Calculated properties

Crystal, Space group, System, Theory, Electron affinity [eV]
Ge₄SeS₃, -, nanosheet, DFT (PBE), 3.12
CuAgI₂, "P2₁/m, #11", "nanosheet, 1 layer thick", PBE+D3, 3.24
zinc silicon nitride, "R-3m, #166", "(11-20) slab, d_slab = 8.5 Å", rev-vdW-DF2, 4.40
hexagonal-diamond germanium, "P6₃/mmc, #194", "(0001) slab, 6.7 Å thick hydrogen-passivated film", DFT (PBEsol), 4.00